| Crystal | Case | Method | Remark | Mean O 1s ΔBE (initial state, same atoms, defective minus defect-free) [eV] |
|---|---|---|---|---|
| InGaZnO₄ (amorphous, low density, 5.53 g/cm³) | 11 O atoms (those within 4 Å of the defect) at an O vacancy (charge +2; the missing O was bonded to 1 In, 1 Ga and 1 Zn; nearest metals Ga at 1.8 Å, Zn at 1.8 Å, In at 2.2 Å, Zn at 2.8 Å and Zn at 3.3 Å) | DFT (r2SCAN) | not checked against measurements; a learned potential made the glass; without the cell's charged background, about 0.2 eV higher per unit of positive charge | 0.01 |